Computed values

We ran DFT-r2SCAN on the (11-20) surface plane of BaSiF6 (space group No. 166) (t_film = 7.2 Å) and found that its theoretical Eg^dir is 8.165 eV.